{"formula": "GaN", "case": "K replacing Ga, net spin 0 μB at charge +2 and 1 μB at charge +1", "xc": "HSE", "remark": "the spin is unsure; may be a broken-symmetry spin state", "ΔQ in the one-dimensional configuration coordinate diagram (+2/+1) [amu^½ Å]": 2.31, "maximum ionic displacement between the +2 and +1 charge states [Å]": 0.19}
{"formula": "vacancy-compensated Ba-doped HfO2 (monoclinic, P21/c) with 3.12% Ba on cation sites and 1.56% vacancies on O sites", "case": "clamped to the polar phase's (111) plane at 0% biaxial strain, in its own lowest orientation, one quasi-random Hf31BaO63 cell", "xc": "r2SCAN+rVV10", "remark": "the monoclinic phase is strongly distorted", "mean net Bader charge of Ba [e]": 1.54, "mean net Bader charge of Hf [e]": 2.72, "mean net Bader charge of O [e]": -1.37}